Computed values

binary-encounter-Bethe (BEB) theory on G0W0 levels//ωB97X-D3(BJ) run on gaseous Ru(C6H6), name: (benzene)ruthenium (remark: not checked against measurements) finished: electron-impact ionization rate coefficient (Maxwellian electrons, kT = 2 eV) = 3e-15 m³/s, electron-impact ionization rate coefficient (Maxwellian electrons, kT = 3 eV) = 1.4e-14 m³/s, electron-impact ionization rate coefficient (Maxwellian electrons, kT = 5 eV) = 5.6e-14 m³/s, electron-impact ionization rate coefficient (Maxwellian electrons, kT = 10 eV) = 2.1e-13 m³/s